First-principles data

According to SCAN, MoTaSe$_4$ in P-6m2, No. 187 (in the MoVSe$_4$ lattice) has a density of states within about 0.2 eV of the Fermi level of 0.415 states/eV per atom. According to r2SCAN+rVV10, YNi2SiP in I4mm has a density of states within about 0.2 eV of the Fermi level of 0.406 states/eV per atom. According to optB88-vdW, VF$_3$ in Pm-3m, No. 221 has a density of states within about 0.2 eV of the Fermi level of 0.733 states/eV per atom, a mean Fermi velocity of 1.940 10⁵ m/s, a spin polarisation near the Fermi level of 100 % and a largest spin moment on one atom of 1.831 μB. At the HSE06+D3(BJ) level, Pt$_3$TeS$_2$Se$_3$ in Cm, No. 8 shows a density of states within about 0.2 eV of the Fermi level of 0.127 states/eV per atom. At the LDA (VWN) level, Y2ScAl6 in P6/mmm shows a density of states within about 0.2 eV of the Fermi level of 0.385 states/eV per atom. At the HSE level, MgNiP in P6$_3$/mmc, No. 194 shows a density of states within about 0.2 eV of the Fermi level of 0.431 states/eV per atom. At the HSE level, Ta$_3$Ru in P4/mmm, No. 123 shows a density of states within about 0.2 eV of the Fermi level of 0.290 states/eV per atom and a mean Fermi velocity of 7.461 10⁵ m/s. At the PBEsol+SOC level, MoMn$_2$Al in Fm-3m, No. 225 ((001) plane strained biaxially by -4.5%) (remark: doubtful) shows a density of states within about 0.2 eV of the Fermi level of 1.094 states/eV per atom, a largest spin moment on one atom of 1.404 μB and a largest orbital moment on one atom, in size of 0.023 μB. At the LDA (VWN) level, TiPtCu in P4/nmm, No. 129 shows a density of states within about 0.2 eV of the Fermi level of 0.423 states/eV per atom. According to HSE, Ti$_2$VSi$_2$Ge in Cmmm, No. 65 has a density of states within about 0.2 eV of the Fermi level of 0.399 states/eV per atom. At the GGA-PBEsol level, YAu$_3$P in I4mm, No. 107 shows a density of states within about 0.2 eV of the Fermi level of 0.314 states/eV per atom, a shear modulus (Hill average) of 20.31 GPa, a Young's modulus (Hill average) of 57.89 GPa, an elastic constant C11 of 158.6 GPa, an elastic constant C12 of 106.1 GPa and an elastic constant C13 of 121.5 GPa. At the rSCAN level, Ru$_2$Pt in P-6m2, No. 187 shows a density of states within about 0.2 eV of the Fermi level of 1.011 states/eV per atom. At the LDA level, Ti$_2$CuAl in P4/mmm, No. 123 shows a density of states within about 0.2 eV of the Fermi level of 1.082 states/eV per atom and a mean Fermi velocity of 3.151 10⁵ m/s. At the WC level, B$_2$NAs in Pmn2$_1$, No. 31 shows a density of states within about 0.2 eV of the Fermi level of 0.038 states/eV per atom. At the SCAN level, HfAuLi$_2$ in F-43m, No. 216 (in the HfAuZn$_2$ lattice) shows a density of states within about 0.2 eV of the Fermi level of 1.199 states/eV per atom and a mean Fermi velocity of 1.457 10⁵ m/s. According to LDA+SOC, MgIr$_2$Sn$_2$ in P-3m1, No. 164 has a density of states within about 0.2 eV of the Fermi level of 0.436 states/eV per atom. At the HSE level, PdAlO$_2$ in P6$_3$/mmc, No. 194 shows a density of states within about 0.2 eV of the Fermi level of 0.076 states/eV per atom. At the LDA level, CaPdAg4 in F-43m (+1% biaxial strain in the (111) plane) shows a density of states within about 0.2 eV of the Fermi level of 0.250 states/eV per atom, an energy relative to the unstrained cell of 0.833 meV/atom and a mean in-plane stress, positive in tension of 1.741 GPa. At the rev-vdW-DF2+SOC level, ScTiPd2 in P4/mmm shows a density of states within about 0.2 eV of the Fermi level of 1.222 states/eV per atom. At the WC level, ZrNbCSi in P-3m1, No. 164 (in the ZrNbCGe lattice) shows a density of states within about 0.2 eV of the Fermi level of 0.406 states/eV per atom. At the r²SCAN level, V$_2$Ni$_2$GeSi in P4mm, No. 99 shows a density of states within about 0.2 eV of the Fermi level of 0.902 states/eV per atom, a Drude plasma energy (mean over directions) of 3.518 eV, a Drude plasma energy (in the basal plane) of 2.890 eV, a Drude plasma energy (along c) of 4.520 eV, a resistivity times mean free path, ρλ (mean over directions) of 11.17 10⁻¹⁶ Ω m² and a resistivity times mean free path, ρλ (in the basal plane) of 15.75 10⁻¹⁶ Ω m². At the GGA-PBEsol level, V4WFe in Cmmm shows a density of states within about 0.2 eV of the Fermi level of 0.542 states/eV per atom, a shear modulus (Hill average) of 107.7 GPa, a Young's modulus (Hill average) of 280.7 GPa, a Poisson's ratio (Hill average) of 0.303, a longitudinal speed of sound in a polycrystal of 6.305 km/s and a transverse speed of sound in a polycrystal of 3.351 km/s. According to TM, D022 VAl$_3$ in I4/mmm, No. 139 (uniaxial strain ε = +0.8% along [100]) has a density of states within about 0.2 eV of the Fermi level of 0.235 states/eV per atom, a mean Fermi velocity of 1.997 10⁵ m/s, an energy relative to the unstrained cell of 0.559 meV/atom and a uniaxial stress, positive in tension of 1.532 GPa. According to HSE, Ba2CdIn in Fm-3m has a density of states within about 0.2 eV of the Fermi level of 0.772 states/eV per atom and a mean Fermi velocity of 4.764 10⁵ m/s.